{"formula": "perovskite-phase SrHfO3 with 2 niobium substituted for hafnium and 1 strontium vacancy for every 8 formula units", "case": "0 K clamped monodomain response, lowest-energy atomic arrangement found, zero-stress geometry in P1, axes apc ≤ bpc ≤ cpc", "xc": "DFT-PBEsol", "remark": "the same calculation in r2SCAN+rVV10 missed its lab check; the cell is polar, so this may be a frozen ferroelectric's response", "avg. static dielectric constant κ": 45.5, "static relative permittivity along the a axis": 45.9, "static permittivity in the b direction": 47.1, "εc(0)": 43.5}
{"formula": "Hf0.5Zr0.5O2 with the monoclinic P21/c structure, Sc acceptors on 6.25% of the cation sublattice, O-site vacancies (1.56%) providing charge compensation", "case": "epitaxially strained to the (111) plane of the polar phase at +2% biaxial strain, in its own lowest-energy orientation, single Hf15Zr15Sc2O63 SQS", "xc": "r2SCAN+rVV10", "remark": "not checked against measurements", "⟨ε^S⟩, static relative permittivity": 19.4, "static ε^S33 in the film frame, long axis at ~55° and twofold axis at ~55° to the film normal, normal within the obtuse monoclinic angle": 19.8, "⟨ε∞⟩": 4.83, "smallest principal value of εr^S (static)": 16.7, "intermediate principal component of the static permittivity tensor (clamped)": 20.2, "largest principal static εr at constant strain": 21.3}
{"formula": "Ge-alloyed polar Pca2₁ ZrO2 with Ge on 6.25% of cation sites", "case": "(111) film, +2% biaxial strain, one Zr30Ge2O64 SQS", "xc": "DFT-PBEsol", "remark": "not checked against measurements", "⟨ε^S⟩, static relative permittivity": 32.0, "εzz^S (static, z along the film normal)": 33.5, "⟨ε∞⟩": 5.43, "clamped static relative permittivity along a (long axis)": 21.8, "constant-strain static dielectric constant, b-axis component": 34.9, "static dielectric constant along the polar c axis at fixed strain": 39.4}
{"formula": "Ge-substituted Hf0.5Zr0.5O2 (monoclinic, P21/c) with a Ge cation fraction of 6.25%", "case": "epitaxially strained to the (001) plane of the polar phase at +3% biaxial strain, in its own lowest-energy orientation, single Hf15Zr15Ge2O64 SQS", "xc": "DFT (LDA)", "remark": "not checked against measurements", "⟨ε^S⟩, static relative permittivity": 19.0, "static relative permittivity perpendicular to the film, strain fixed, long and twofold axes in-plane": 20.9, "⟨ε∞⟩": 5.10, "smallest principal value of εr^S (static)": 16.5, "intermediate principal component of the static permittivity tensor (clamped)": 19.7, "largest principal static εr at constant strain": 20.9}
{"formula": "dual cation-doped m-HfO2 (P21/c) with La on 12.5% and Ti on 6.25% of cation sites and charge-compensating vacancies on 3.12% of O sites", "case": "fully relaxed, single Hf26La4Ti2O62 SQS", "xc": "DFT-PBEsol", "⟨ε^S⟩, static relative permittivity": 22.1, "smallest principal value of εr^S (static)": 17.5, "intermediate principal component of the static permittivity tensor (clamped)": 22.9, "largest principal static εr at constant strain": 26.0}
{"formula": "ZrO2:Ba (Pca2₁, 6.25% cation-site substitution, 3.12% of O sites vacant for charge balance)", "case": "(111) film, -2% biaxial strain, one Zr30Ba2O62 SQS", "xc": "r2SCAN+rVV10", "remark": "not checked against measurements", "⟨ε^S⟩, static relative permittivity": 25.3, "εzz^S (static, z along the film normal)": 28.6, "⟨ε∞⟩": 5.00, "clamped static relative permittivity along a (long axis)": 21.7, "constant-strain static dielectric constant, b-axis component": 23.8, "static dielectric constant along the polar c axis at fixed strain": 30.4}
{"formula": "HfO2 with the monoclinic P21/c structure, Mg acceptors on 9.38% of the cation sublattice, O-site vacancies (4.69%) providing charge compensation", "case": "fully relaxed, single Hf29Mg3O61 SQS", "xc": "r2SCAN+rVV10", "⟨ε^S⟩, static relative permittivity": 16.2, "smallest principal value of εr^S (static)": 14.2, "intermediate principal component of the static permittivity tensor (clamped)": 16.8, "largest principal static εr at constant strain": 17.5}
{"formula": "HfO2 with the monoclinic P21/c structure, Ni acceptors on 9.38% of the cation sublattice, O-site vacancies (4.69%) providing charge compensation", "case": "fully relaxed, single Hf29Ni3O61 SQS", "xc": "DFT-PBEsol", "remark": "the gap is narrow, which makes responses unsure; an electronic state is unsure", "⟨ε^S⟩, static relative permittivity": 17.5, "smallest principal value of εr^S (static)": 15.3, "intermediate principal component of the static permittivity tensor (clamped)": 18.3, "largest principal static εr at constant strain": 18.8}
{"formula": "ZrO2 in the tetragonal P42/nmc phase with 12.5% titanium substitution on the cation sublattice", "case": "fully relaxed, single Zr28Ti4O64 SQS", "xc": "DFT (LDA)", "remark": "the same calculation in r2SCAN+rVV10 missed its lab check", "⟨ε^S⟩, static relative permittivity": 51.6, "smallest principal value of εr^S (static)": 20.8, "intermediate principal component of the static permittivity tensor (clamped)": 60.4, "largest principal static εr at constant strain": 73.7}
{"formula": "tetragonal (P42/nmc) ZrO2 with Al on 3.12% of the cation sites, Gd on 3.12% of the cation sites and compensating vacancies on 1.56% of the O sites", "case": "stress-free, one quasi-random Zr30AlGdO63 cell", "xc": "hybrid DFT (HSE06)", "remark": "the same calculation in r2SCAN+rVV10 missed its lab check", "⟨ε^S⟩, static relative permittivity": 47.2, "smallest principal value of εr^S (static)": 19.8, "intermediate principal component of the static permittivity tensor (clamped)": 55.6, "largest principal static εr at constant strain": 66.2}
{"formula": "Hf0.5Zr0.5O2 in the tetragonal P42/nmc phase with 18.8% titanium substitution on the cation sublattice", "case": "fully relaxed, single Hf13Zr13Ti6O64 SQS", "xc": "hybrid DFT (HSE06)", "remark": "the same calculation in r2SCAN+rVV10 missed its lab check; the tetragonal cell is distorted, and is tetragonal only on average; the cell is held, and may deform if free", "⟨ε^S⟩, static relative permittivity": 30.5, "smallest principal value of εr^S (static)": 19.6, "intermediate principal component of the static permittivity tensor (clamped)": 33.7, "largest principal static εr at constant strain": 38.3}
{"formula": "polar orthorhombic (Pca21) Hf0.5Zr0.5O2 with Gd on 6.25% of the cation sites and compensating vacancies on 1.56% of the O sites", "case": "(001) film at -1% biaxial strain, one quasi-random Hf15Zr15Gd2O63 cell", "xc": "DFT (LDA)", "remark": "not checked against measurements", "⟨ε^S⟩, static relative permittivity": 22.4, "εzz^S (static, z along the film normal)": 24.3, "⟨ε∞⟩": 5.27, "clamped static relative permittivity along a (long axis)": 19.4, "constant-strain static dielectric constant, b-axis component": 23.6, "static dielectric constant along the polar c axis at fixed strain": 24.3}